First-principles data

[DFT-PBEsol] WGaScO6 (space group P-31c, no. 163), lattice parameters set to ScInWO6 values: lowest optical phonon frequency at Γ (imaginary shown as negative) = -74.88 cm^-1
[DFT-PBEsol] V3NbO10 (space group P1, no. 1): computed band gap = 1.57 eV